First-principles data

With optB88-vdW, we obtain for RbLi2AsBr6 (space group R-3) a calculated band gap Eg of 3.1 eV. Calculations on Ti4ZnInN2 (space group No. 187) with TM yield an E_f of -1.1 eV per atom. With MACE-MPA-0 (machine-learned potential), we obtain for LiLa2CuO2Te2 (space group No. 115) a lowest zone-center optical phonon frequency (negative if imaginary) of 56.29 cm^-1. Calculations on CuHf2P3 (space group No. 115) with OFR2 yield an E_f of -0.8 eV per atom.